First-principles data

We ran ωB97M-V/SMD//B3LYP-D4 on H3O⁺-promoted acid hydrolysis of the B–O bond of the B(OH)2–OSi(OH)3 cluster in water (model of borosilicate glass) (no further explicit waters, etchant at 1 mol/L, associative path) (remark: this method missed its lab check; with so few waters the separated reactants lie too high, so the etchant seems too reactive) and found that its largest free energy barrier at 25 °C measured from the reactants or any preceding minimum is 76.5 kJ/mol, its log10 of the Eyring rate constant per bond (s⁻¹) at 25 °C and 1 M etchant is -0.6 and its log_10 of the per-bond second-order Eyring rate constant (M⁻¹ s⁻¹) at 25 °C in the dilute limit is 0.9.
We ran ωB97M-V/SMD//B3LYP-D4 on Si–O bond cleavage in Si(OH)3-OSiH3 (a cluster model of SiO2) by HF in aqueous solution (2 further explicit waters, etchant at 1 mol/L, associative path) (remark: this method missed its lab check) and found that its largest free energy barrier at 25 °C measured from the reactants or any preceding minimum is 62.0 kJ/mol, its log10 of the Eyring rate constant per bond (s⁻¹) at 25 °C and 1 M etchant is 1.9 and its log_10 of the per-bond second-order Eyring rate constant (M⁻¹ s⁻¹) at 25 °C in the dilute limit is 1.9.
We ran LC-ωPBE-D3(BJ)/SMD//B3LYP-D4 on OH⁻-induced Si–O bond scission in Si(CH3)2(OH)–OSi(OH)3 (low-k OSG cluster model) in aqueous solution (3 further explicit waters, etchant at 1 mol/L, associative path) (remark: this method missed its lab check) and found that its largest free energy barrier at 25 °C measured from the reactants or any preceding minimum is 83.0 kJ/mol and its log10 of the Eyring rate constant per bond (s⁻¹) at 25 °C and 1 M etchant is -1.8.
We ran LC-ωPBE-D3(BJ)/SMD//B3LYP-D4 on hydrolysis of the Si–O bond in Si(OH)3-OGa(OH)2(H2O) (gallium silicate cluster model) by water in aqueous solution (3 further explicit waters, in pure water, an alternative to the lowest path found, associative path) (remark: this method missed its lab check; the metal has fewer neighbors than in many solids, so may react far more easily than its film; the metal may hold too few waters; forms with a further bridge, which can be much lower, were left out) and found that its largest free energy barrier at 25 °C measured from the reactants or any preceding minimum is 73.8 kJ/mol.
When the aqueous cleavage of the Si-Si bond of SiH3-SiH3 (a cluster model of silicon) by water (helped by HF) (3 further explicit waters, etchant at 1 mol/L, direct path with no adduct) is calculated with DLPNO-CCSD(T)/CBS//B3LYP-D4 plus ωB97M-V/SMD solvation (remark: this method missed its lab check), the largest free energy barrier at 25 °C measured from the reactants or any preceding minimum is 152.8 kJ/mol and the log10 of the Eyring rate constant per bond (s⁻¹) at 25 °C and 1 M etchant is -14.0.
We ran r²SCAN-D4/SMD//B3LYP-D4 on the reaction in water in which HF, acting with acetic acid, cleaves the Si–O bond of a Si(OH)F2-OSiH3 cluster used to model SiO2 (3 further explicit waters, etchant at 1 mol/L, its parts already together, associative path) (remark: this method missed its lab check) and found that its largest free energy barrier at 25 °C measured from the reactants or any preceding minimum is 27.0 kJ/mol and its log10 of the Eyring rate constant per bond (s⁻¹) at 25 °C and 1 M preassociated etchant is 8.1.
When Si-C bond breaking by acid hydrolysis (H3O⁺, aqueous) in the Si(OH)3-CH3 cluster model of a low-dielectric-constant organosilicate (3 further explicit waters, etchant at 1 mol/L, dissociative path) is calculated with ωB97M-V/C-PCM//B3LYP-D4 (remark: this method missed its lab check; probably too high, as the hydronium must stay beside the bond), the largest free energy barrier at 25 °C measured from the reactants or any preceding minimum is 173.4 kJ/mol and the log10 of the Eyring rate constant per bond (s⁻¹) at 25 °C and 1 M etchant is -17.6.
When the aqueous-phase reaction of HF2⁻ with the hydrogen-terminated Si10 cage that cleaves the SiHF-Si bond at an edge site representing the (100) surface (3 further explicit waters, etchant at 1 mol/L, associative path) is calculated with LC-ωPBE-D3(BJ)/SMD//B3LYP-D4 (remark: this method missed its lab check; B3LYP-D4 and ωB97M-V disagree, so the saddle may be misplaced), the largest free energy barrier at 25 °C measured from the reactants or any preceding minimum is 90.6 kJ/mol and the log10 of the Eyring rate constant per bond (s⁻¹) at 25 °C and 1 M etchant is -3.1.
When the aqueous cleavage of the Si-N bond of Si(NH2)2-NH in the ring Si(NH2)2NH(SiH2NH)2 (a cluster model of silicon nitride) by water (helped by H3PO4) (3 further explicit waters, etchant at 1 mol/L, an alternative to the lowest path found, associative path) is calculated with r²SCAN-D4/SMD//B3LYP-D4 (remark: this method missed its lab check; ωB97M-V's Si-N barriers are far below those from measured etch rates), the largest free energy barrier at 25 °C measured from the reactants or any preceding minimum is 63.5 kJ/mol.
When the wet-etch step in which aqueous F⁻ breaks the Sn-O bond of the SnO2 cluster model Sn(OH)2F-OSn(OH)3 (3 further explicit waters, etchant at 1 mol/L, a path on which the metal first binds the new group) is calculated with r²SCAN-D4/SMD//B3LYP-D4 (remark: this method missed its lab check; the metal has fewer neighbors than in many solids, so may react far more easily than its film; the metal may hold too few waters; ωB97M-V's barriers on metals are below measured ones; forms with a further bridge, which can be much lower, were left out), the largest free energy barrier at 25 °C measured from the reactants or any preceding minimum is 55.6 kJ/mol and the log10 of the Eyring rate constant per bond (s⁻¹) at 25 °C and 1 M etchant is 3.1.
We ran ωB97M-V/C-PCM//B3LYP-D4 on Si-O bond breaking by acid hydrolysis (H3O⁺, aqueous) in the Si(OSiH3)(CH3)2-OSiH3 cluster model of a low-dielectric-constant organosilicate (3 further explicit waters, etchant at 1 mol/L, associative path) (remark: this method missed its lab check; probably too high, as the hydronium must stay beside the bond) and found that its largest free energy barrier at 25 °C measured from the reactants or any preceding minimum is 90.3 kJ/mol and its log10 of the Eyring rate constant per bond (s⁻¹) at 25 °C and 1 M etchant is -3.0.
When the wet-etch step in which aqueous HF2⁻ breaks the Si-N bond of the SiCN cluster model Si(CH2SiH3)(OH)2-NHSiH3 (3 further explicit waters, etchant at 1 mol/L, associative path) is calculated with LC-ωPBE-D3(BJ)/SMD//B3LYP-D4 (remark: this method missed its lab check; ωB97M-V's Si-N barriers are far below those from measured etch rates), the largest free energy barrier at 25 °C measured from the reactants or any preceding minimum is 67.8 kJ/mol and the log10 of the Eyring rate constant per bond (s⁻¹) at 25 °C and 1 M etchant is 0.9.
We ran LC-ωPBE-D3(BJ)/SMD//B3LYP-D4 on the reaction of NbO(OH)2–ONbO(OH)2 (model compound for Nb2O5) with HF and the H3O⁺ ion that cleaves the Nb–O linkage in water (3 further explicit waters, etchant at 1 mol/L, its parts already together, an alternative to the lowest path found, a path on which the metal first binds the new group) (remark: this method missed its lab check; the metal has fewer neighbors than in many solids, so may react far more easily than its film; the metal may hold too few waters; ωB97M-V's barriers on metals are below measured ones; forms with a further bridge, which can be much lower, were left out) and found that its largest free energy barrier at 25 °C measured from the reactants or any preceding minimum is 52.9 kJ/mol.
We ran ωB97M-V/SMD//B3LYP-D4 on the aqueous cleavage of the Si-P bond of SiH2(OH)-PH2 (a cluster model of phosphorus-doped silicon) by HF (3 further explicit waters, etchant at 1 mol/L, associative path) (remark: this method missed its lab check) and found that its largest free energy barrier at 25 °C measured from the reactants or any preceding minimum is 54.3 kJ/mol, its log10 of the Eyring rate constant per bond (s⁻¹) at 25 °C and 1 M etchant is 3.3 and its log_10 of the per-bond second-order Eyring rate constant (M⁻¹ s⁻¹) at 25 °C in the dilute limit is 3.3.
We ran r²SCAN-D4/SMD//B3LYP-D4 on the aqueous cleavage of the Si-H bond of Si(AsH2)(SiH3)(OH)-H (a cluster model of silicon with arsenic) by water (3 further explicit waters, in pure water, associative path) (remark: this method missed its lab check) and found that its largest free energy barrier at 25 °C measured from the reactants or any preceding minimum is 81.9 kJ/mol and its log10(k_Eyring/s⁻¹) per bond at 25 °C in pure water is -1.6.
We ran PBE0-D3(BJ)/SMD//B3LYP-D4 on the splitting of the silicon–nitrogen bond of Si(OH)2-NH in the Si(OH)2NH(SiH2NH)3 ring, a molecular model of silicon nitride, on reaction with H3PO4 in water (3 further explicit waters, etchant at 1 mol/L, associative path) (remark: this method missed its lab check; ωB97M-V's Si-N barriers are far below those from measured etch rates) and found that its largest free energy barrier at 25 °C measured from the reactants or any preceding minimum is 38.0 kJ/mol and its log10 of the Eyring rate constant per bond (s⁻¹) at 25 °C and 1 M etchant is 6.1.